Formula	Case	Method	Remark	Result
amorphous indium zinc oxide with an atomic In:Zn ratio of 2:1	O atom (of those within 4 Å) whose 1s level changes most at an O vacancy (charge +2)	r²SCAN with half a core hole	such values missed their lab check; a learned potential made the glass; some sites aren't minima in HSE06; some sites include a lasting rearrangement of the glass	shift in the O K-edge absorption threshold from that of the same atom with no defect, average of 35 sites -0.25 eV; shift of the O K-edge absorption threshold with respect to the same atom in the absence of the defect, minimum across 35 sites -1.12 eV; maximum signed shift among 35 sites of the O K-edge NEXAFS onset from that of the same atom in the defect-free cell 0.47 eV; spread (1 s.d.) of the X-ray absorption onset shift at the oxygen K edge among 35 sites 0.38 eV; chemical shift of the O K-edge NEXAFS onset from the same atom's defect-free value, mean across the 4 sites with 2 In and 1 Zn in the first coordination shell -0.25 eV; chemical shift of the O K-edge NEXAFS onset from the same atom's defect-free value, mean across the 3 sites with 2 In and 2 Zn in the first coordination shell -0.18 eV
a-InGaZnO (In:Ga:Zn = 1:3:2)	O atom (neighbours Ga at 1.85 Å (which has 4 O), Zn at 1.99 Å (4 O), In at 2.10 Å (5 O); 2.66 Å from the defect) at an O vacancy (charge 0; the missing O was bonded to 1 In, 1 Ga and 2 Zn; nearest metals Ga at 1.5 Å, Zn at 1.5 Å, Zn at 2.3 Å, In at 2.7 Å and Ga at 3.4 Å)	r²SCAN with half a core hole	such values missed their lab check; a learned potential made the glass	oxygen K-edge absorption threshold shift ΔE relative to the same atom in the absence of the defect 0.11 eV; O K-edge XAS spectral centroid relative to that of the same atom in the absence of the defect -0.10 eV
amorphous indium gallium oxide with an atomic In:Ga ratio of 1:1	O atom (neighbours Ga at 1.96 Å (which has 4 O), Ga at 2.00 Å (4 O), In at 2.15 Å (5 O), In at 2.23 Å (6 O); 2.98 Å from the defect) at an O vacancy (charge +2; the missing O was bonded to 1 In and 2 Ga; nearest metals In at 2.2 Å, Ga at 2.4 Å, Ga at 2.8 Å, In at 2.9 Å and In at 3.4 Å)	r²SCAN with half a core hole	such values missed their lab check; a learned potential made the glass; includes a lasting rearrangement of the glass	oxygen K-edge absorption threshold shift ΔE relative to the same atom in the absence of the defect 0.46 eV; O K-edge XAS spectral centroid relative to that of the same atom in the absence of the defect 0.10 eV
amorphous indium gallium oxide with an atomic In:Ga ratio of 1:2	O atom (neighbours Ga at 1.85 Å (which has 4 O), Ga at 1.89 Å (4 O), Ga at 2.05 Å (5 O); 2.8 Å from the defect) at an O vacancy (charge +2; the missing O was bonded to 1 In and 2 Ga; nearest metals In at 2.1 Å, Ga at 2.2 Å, Ga at 2.4 Å, Ga at 3.0 Å and Ga at 3.7 Å)	r²SCAN with half a core hole	such values missed their lab check; a learned potential made the glass; includes a lasting rearrangement of the glass	oxygen K-edge absorption threshold shift ΔE relative to the same atom in the absence of the defect 0.46 eV; O K-edge XAS spectral centroid relative to that of the same atom in the absence of the defect 0.17 eV